1. SnCoMn2 (space group F-43m), -1% biaxial strain in the (111) plane: SCAN density of states within about 0.2 eV of the Fermi energy 0.367 states/eV per atom, avg. Fermi velocity v_F 5.125 10⁵ m/s
2. ScAu4 (space group C2/m): HSEsol average volume per atom 17 A^3/atom
3. BiSb3Si2O10 (space group P1): PBEsol average volume per atom 14 A^3/atom
4. ZnSrSi (space group P6_3/mmc): PBEsol density of states within about 0.2 eV of the Fermi energy 0.246 states/eV per atom